Simulation summary

According to rev-vdW-DF2//r2SCAN+rVV10, SiH2(NHtBu)2 adsorbed on Si0.5Ge0.5(100)-(2×1), with one H on each dimer atom (coverage 0.41 per nm², intact) (remark: not checked against measurements; one random arrangement of the alloy) has an adsorption energy (negative if bound) of -0.52 eV.
According to r2SCAN+rVV10, O₃ on the clean bixbyite In₂O₃(111) surface (adsorbed as the whole molecule, 0.56 per square nanometre) (remark: the program warned about an electronic state; at best metastable, as a reacted form is lower in r2SCAN+rVV10) has an adsorption energy (negative if bound) of -1.21 eV.